Computed values

According to DFT-r2SCAN, Hf4PdC3 [P63/mmc] (temperature: 500) (remark: without scattering by electrons; metallic, and in good metals electrons carry most of the heat; the lattice part leaves out scattering by electrons, so may be too high) has a r2SCAN Boltzmann-transport lattice thermal conductivity κ_l along the best-conducting direction at 500 K of 5.37 W/m-K, an isotopically pure average lattice thermal conductivity at 500 K (r2SCAN, BTE) of 4.35 W/m-K, an a-axis lattice thermal conductivity at 500 K (r2SCAN, phonon BTE) of 5.37 W/m-K, a component of the lattice thermal conductivity tensor along b at 500 K (DFT-r2SCAN, BTE) of 5.37 W/m-K and a c-axis lattice thermal conductivity at 500 K from the Boltzmann transport equation with r2SCAN of 2.07 W/m-K.